Computed values

Compound & Space group & Case & Functional & Result \\
\hline
CaIrSb & Pnma & recoil-free γ-ray resonance absorption by iridium-193 & r2SCAN & isomeric shift of iridium referred to Ir metal -0.06 mm/s \\
benitoite-type BaTiGe3O9 & - & - & r2SCAN & Ti quadrupolar coupling constant CQ (absolute value) 2.21 MHz; highest-frequency Ti NQR line 0.473 MHz; main component Vzz of the EFG tensor at Ge 7.27 ×10²¹ V/m²; Ge-site field-gradient asymmetry parameter 0.67; Ge quadrupolar coupling constant CQ (absolute value) 34.4 MHz; highest-frequency Ge NQR line 5.52 MHz \\
C28H28CuN2O8 & P-1 & - & r2SCAN+rVV10 & Cu quadrupolar coupling constant CQ (absolute value) 60.0 MHz; highest-frequency Cu NQR line 30.2 MHz \\
Li4Ni3Sb(PO4)4 & Pm & - & r2SCAN+U & Js 0.039 T \\
PdPt4Cu & P4/mmm & - & r2SCAN & imaginary part of the interband dielectric function at 3 eV 11; imaginary part of the interband dielectric function at 5 eV 4.7 \\
HoCu2In & Fm-3m & - & r2SCAN & shortest Cu–In distance 2.84 Å; shortest Ho–Cu distance 2.84 Å \\
LiCd2InSe4 & Cm & - & r2SCAN+rVV10 shifted to the HSE06 gap & b-axis refractive index at 589 nm 2.56; 589 nm refractive index for polarization 10° off the c-axis 2.61; refractive index at 589 nm for light polarized at 18° to a 2.66 \\
C18H22Cl4N10O3Re2 & C2/m & - & r2SCAN+rVV10 & main component Vzz of the EFG tensor at Re -17.7 ×10²¹ V/m²; Re-site field-gradient asymmetry parameter 0.00; Re quadrupolar coupling constant CQ (absolute value) 829 MHz; highest-frequency Re NQR line 249 MHz; main component Vzz of the EFG tensor at Cl 15.3 ×10²¹ V/m²; Cl-site field-gradient asymmetry parameter 0.18 \\